Calculated properties

When the Fe-Ru-Ir compound Fe5RuIr6 (space group Immm, orthorhombic) is calculated with r²SCAN, the PDOS(EF) of iron 3d orbitals per eV per atom of Fe is 0.44, the PDOS(EF) of ruthenium 4d orbitals per eV per atom of Ru is 1.05 and the PDOS(EF) of iridium 5d orbitals per eV per atom of Ir is 0.63.
When the Mg-Zn-In compound Mg14ZnIn (space group P4/mmm, tetragonal) is calculated with r²SCAN, the formation energy from the elements is -0.01 eV per atom.
We ran HSE06 on the francium platinum oxide Fr3PtO4 (space group I4/mmm, tetragonal) and found that its calculated direct gap Eg^dir is 2.04 eV.
When FrSc5Te8 (space group C2/m) is calculated with r²SCAN+rVV10, the NN Sc–Te separation is 2.85 Å and the NN Fr–Te separation is 3.98 Å.
When Hg2SnSe4 (space group I-42m) is calculated with HSE06, the calculated bandgap is 1.08 eV.
We ran r²SCAN+U+rVV10 on the iron gallium chloride FeGa2Cl6 (space group C2/c, monoclinic) and found that its average Fe Bader charge is 1.34 e, its average Ga Bader charge is 1.13 e and its average Cl Bader charge is -0.60 e.
We ran r²SCAN on the Sc-Cu-Zn compound ScCu6Zn6 (space group Immm, orthorhombic) and found that its resistivity–mean free path product along the worst axis is 13.5 ×10⁻¹⁶ Ω m².
When the La-Au-In compound La3AuIn3 (space group C2/m, monoclinic) is calculated with r²SCAN, the NN Au–In separation is 2.81 Å, the In–In nearest-neighbor distance is 2.93 Å and the NN La–In separation is 3.32 Å.
When Zn(O2)F2 (space group P2/c, monoclinic) is calculated with r²SCAN+rVV10, the K/G is 2.22, the longitudinal sound velocity is 3.50 km/s, the sound velocity vT (shear mode) is 1.86 km/s, the average sound velocity is 2.08 km/s, the Debye temp. is 261 K and the κL,min is 0.71 W/mK.
We ran r²SCAN+rVV10 on Fr2NaCu2Cl6 (space group C2/m) and found that its NN Cu–Cl separation is 2.18 Å, its NN Na–Cl separation is 2.72 Å and its NN Fr–Cl separation is 3.62 Å.
We ran r²SCAN on the Zr-Pd compound Zr2Pd3 (space group I4/mmm, tetragonal) and found that its real part of the dielectric constant at a wavelength of 633 nm is 2.6 and its absorptive part ε2 of the complex permittivity for 633 nm light is 9.6.
We ran r²SCAN+rVV10 on C3H10CdNO7P (space group Cc, monoclinic) and found that its energy above the convex hull is 112 meV per atom, its cohesive energy (E_coh) is 4.29 eV per atom and its D_calc is 2.64 g cm⁻³.
We ran r²SCAN on Ca2MnGa3 (space group P63/mmc) and found that its N(EF) is 0.31 per eV per atom.
We ran r²SCAN+U on the barium actinium manganese oxide Ba2Ac2Mn4O11 (space group Cmmm, orthorhombic) and found that its electron effective mass is 0.64 m_0.
When Mn2Co2NiRhAl2 (space group P-4m2, tetragonal) is calculated with r²SCAN, the site-resolved magnetic moment (Mn) is 3.33 μ_B, the site-resolved magnetic moment (Ni) is 0.59 μ_B, the site-resolved magnetic moment (Rh) is 0.19 μ_B and the site-resolved magnetic moment (Al) is -0.09 μ_B.
We ran r²SCAN on ErOs2Si2 (space group I4/mmm) and found that its C_abs/V of a small sphere in water (400–700 nm) is 19 μm²/μm³ and its C_abs/V of a small sphere in water (700–1350 nm) is 8.1 μm²/μm³.
We ran r²SCAN+rVV10 on the lanthanum bismuth selenide La4BiSe3 (space group Pmmm, orthorhombic) and found that its NN La–Se separation is 3.01 Å and its NN La–Bi separation is 3.12 Å.
When CsCl-type InTe is calculated with r²SCAN+rVV10, the centroid of the occupied Te 5p PDOS (EF = 0) is -2.52 eV.
When NiFe(PO4)2 (space group R3) is calculated with r²SCAN+U, the calculated aV (lowest direct gap) is -3.46 eV, the volume dependence of the magnetic moment, ∂ln m/∂ln V is 0.09 and the bulk modulus (K) is 105 GPa.
When the lithium gallium vanadium oxide Li2GaVO4 (space group P-1, triclinic) is calculated with r²SCAN+U, the cell volume per atom is 8.9 Å^3/atom.
We ran r²SCAN on VMo4 (space group R-3m) and found that its PDOS(EF) of vanadium 3d orbitals per eV per atom of V is 0.64 and its PDOS(EF) of molybdenum 4d orbitals per eV per atom of Mo is 0.35.
We ran r²SCAN on the zirconium iron phosphide Zr3Fe5P4 (space group Pm, monoclinic) and found that its plasma frequency is 1.28 eV, its rms band velocity at the Fermi level is 1.50 ×10⁵ m/s, its product of electrical resistivity ρ and carrier mean free path λ is 48.1 ×10⁻¹⁶ Ω m², its minimum plasma energy ħω_p is 0.71 eV, its highest plasma frequency ωp in any direction is 1.69 eV and its product of bulk resistivity and mean free path (ρ0λ) along the optimal axis is 29.8 ×10⁻¹⁶ Ω m².
We ran r²SCAN+rVV10 on the 119Sn Mössbauer spectrum of Sn2PoS6 (space group P-31m) and found that its δ(Sn) relative to CaSnO3 or SnO2 is 1.10 mm/s, its quadrupole splitting ΔEQ of Sn is -0.10 mm/s, its EFG Vzz (Sn) is 1.19 ×10²¹ V/m² and its η of the EFG at Sn is 0.00.
When Li(NH3)At (space group P21) is calculated with r²SCAN+rVV10, the electron effective mass is 0.32 m_0.